{"formula": "MgSiS3", "case": "sheet", "xc": "r²SCAN+SOC", "density of electronic states g(E) within roughly 0.2 eV on either side of the Fermi level [states/eV per atom]": 0.309}
{"formula": "A15 Nb3Al", "sg": "Pm-3n, #223", "xc": "AM05", "density of electronic states g(E) within roughly 0.2 eV on either side of the Fermi level [states/eV per atom]": 1.526}
{"formula": "1T-NbTe2", "sg": "P-3m1, #164", "xc": "DFT (LDA)", "density of electronic states g(E) within roughly 0.2 eV on either side of the Fermi level [states/eV per atom]": 0.634, "⟨v_F⟩ [10⁵ m/s]": 4.692}
{"formula": "tetragonal SnOS", "sg": "P4/nmm, #129", "xc": "DFT-PBE", "density of electronic states g(E) within roughly 0.2 eV on either side of the Fermi level [states/eV per atom]": 0.502}